Simulation summary

SnSi₂O₆ (C2) (lattice fixed to that of TiSi₂O₆) was studied in DFT (PBEsol) (remark: doubtful), where its me* equals 0.59 m_e.

Ni₃Cu₃Sn₂ (Amm2) (-4.5% (001) biaxial strain) was studied in DFT (PBE), where its longest Sn–neighbour distance in the first coordination sphere equals 2.868 angstrom and its lattice strain perpendicular to the (001) planes equals 6.559 %.